Computed values

When a (130) slab of Nb$_3$V (Cmcm) is calculated with DFT-r2SCAN, the WF is 4.00 eV.

We ran DFT-r2SCAN on a (10$\bar{1}$1) slab of CaAl$_2$Si$_2$ (P$\bar{3}$m1) and found that its WF is 3.66 eV.

We ran DFT-r2SCAN on a (100) slab of Ba$_2$AlGe$_2$ (C2/m) and found that its WF is 2.28 eV.

We ran DFT-PBEsol on the (130) surface of Zr4AlC2 (Cmcm) and found that its WF is 3.82 eV.

When a (10$\bar{1}$3) slab of LaCuSn (P6$_3$/mmc) is calculated with DFT-r2SCAN, the WF is 3.08 eV.

We ran DFT-r2SCAN on a (121) slab of BaMg$_5$Ga$_2$ (Immm) and found that its WF is 3.50 eV.

When the (210) surface of ZrTaSi (Pnma) is calculated with DFT-r2SCAN, the WF is 4.30 eV.

We ran DFT-r2SCAN on a (100) slab of Fe$_5$Pt$_6$Ga (Immm) and found that its WF is 4.85 eV.

We ran r²SCAN+rVV10 on the (100) surface of Zr3PtC (Pnma) and found that its WF is 2.96 eV.

We ran r²SCAN+rVV10 on the (001) surface of Y5In2O2 (Imma) and found that its WF is 3.23 eV.

When a (112) slab of ScRhSi$_2$ (Pnma) is calculated with DFT-r2SCAN, the WF is 4.35 eV.

When a (20$\bar{1}$) slab of Sc$_3$PtGe$_3$ (C2/m) is calculated with DFT-r2SCAN, the WF is 3.26 eV.

We ran DFT-r2SCAN on a (10$\bar{1}$1) slab of MgNi$_3$B$_2$ (P6$_4$22) (spin polarization neglected) and found that its WF is 4.45 eV.

When a (110) slab of NiIr$_3$ (I4/mmm) is calculated with DFT-r2SCAN, the WF is 4.94 eV.

When a (0001) slab of Bi$_3$TeS$_2$ (P$\bar{3}$m1) is calculated with r²SCAN+D4, the WF is 4.27 eV.

When a (100) slab of CoNbTe$_2$ (P2$_1$/c) is calculated with r²SCAN+rVV10, the WF is 4.50 eV.

When a (01$\bar{1}$2) slab of PdRhO$_2$ (R$\bar{3}$m) is calculated with DFT-r2SCAN, the WF is 4.74 eV.

When the (001) surface of IrBi2 (P21/c) is calculated with r²SCAN+rVV10, the WF is 4.37 eV.

When the (110) surface of ThGe2 (Cmmm) is calculated with r²SCAN+rVV10, the WF is 4.39 eV.

We ran DFT-r2SCAN on the (102) surface of Ca3Au3In (Pnma) and found that its WF is 3.26 eV.

We ran DFT-r2SCAN on a (112) slab of Gd$_2$Tl$_3$Sn$_3$ (Pmmm) and found that its WF is 3.80 eV.

We ran DFT-r2SCAN on the (112) surface of CeRhIn5 (P4/mmm) and found that its WF is 4.00 eV.

We ran r²SCAN+rVV10 on a (11$\bar{2}$0) slab of Zr$_5$CuSb$_3$ (P6$_3$/mcm) and found that its WF is 4.09 eV.

We ran r²SCAN+rVV10 on a (001) slab of HfZr$_2$Rh$_3$ (Immm) and found that its WF is 4.02 eV.

We ran DFT-r2SCAN on a (10$\bar{1}$2) slab of Sc$_3$As$_2$S (P$\bar{3}$m1) and found that its WF is 3.41 eV.

When a (001) slab of MgZrBi (P4/nmm) is calculated with DFT-r2SCAN, the WF is 3.99 eV.

We ran DFT-r2SCAN on a (201) slab of CaNi$_2$SiP (P4/nmm) (spin polarization neglected) and found that its WF is 3.68 eV.

When a (20$\bar{3}$) slab of Tl$_7$S$_5$ (C2/m) is calculated with DFT-r2SCAN, the WF is 3.76 eV.

When a (102) slab of MgHf$_2$N$_3$ (Pnma) is calculated with DFT-r2SCAN, the WF is 2.15 eV.

We ran DFT-r2SCAN on the (10-11) surface of LaHf2N3 (P-3m1) and found that its WF is 2.34 eV.

When a (031) slab of CuAl$_7$Ti$_8$N$_{16}$ (P$\bar{1}$) is calculated with DFT-r2SCAN, the WF is 2.90 eV.

When a (20$\bar{1}$) slab of Ti$_4$N (C2/m) is calculated with DFT-r2SCAN, the WF is 4.20 eV.